First-principles data

At the HSE06 level, Pt on Si's site in 4H-SiC (P63mc) (4H polytype, charge +1, spin 1/2, on the hexagonal site of Si, about Cs symmetry, nucleus: Pt with 4 C at 2.01 to 2.07 Å, part of the defect and with the most spin) shows a Voronoi spin population of the atom of 0.301 electrons, a local s-channel spin population (PAW-sphere projection) of -0.002 electrons, a net p-electron spin within the atom's projector augmented-wave sphere of 0.030 electrons and a d-orbital spin population in the atom's PAW sphere of 0.190 electrons.